Calculated properties

Within DFT-r2SCAN, Tc3NiP4 (technetium nickel phosphide) (space group Pm, monoclinic) is found to have a DOS(EF) of 0.23 per eV per atom.